DFT results

[GGA-PBEsol] Hf3TiO8 (No. 6), N_O center (site 4 of 8), 1 in 32 (remark: doubtful): computed widest gap near the Fermi level = 1.550 eV
[HSE06 hybrid DFT] CsAgAu2Se2 (No. 12), Au_Cs^0 center, 36-atom cell: computed widest gap near the Fermi level = 2.140 eV, computed gap between filled and empty levels = 2.140 eV
[GGA-PBEsol] Ga2Al2AsSb3 (No. 5): computed widest gap near the Fermi level = 0.634 eV, computed gap between filled and empty levels = 0.634 eV
[HSE06 hybrid DFT] Ga7PAs2Sb4 (Imm2): computed widest gap near the Fermi level = 0.811 eV, computed gap between filled and empty levels = 0.811 eV